h-BN in P63/mmc, C on N's site next to C on N's site, at the measured lattice, charge -1, spin 1/2, about C2v symmetry, nucleus: B with 3 N at 1.43 to 1.46 Å, 2.91 Å from the atom with the most spin, mean of 2 alike | PBEsol on HSE06 geometries | a_iso(¹¹B): -1.10 MHz | ¹¹B anisotropic hyperfine constant b (A∥ = a + 2b): 0.28 MHz | nuclear quadrupole coupling constant of ¹¹B: 3.43 MHz | ∫(ρ↑ − ρ↓) dV over the atom's Voronoi cell: 0.000 electrons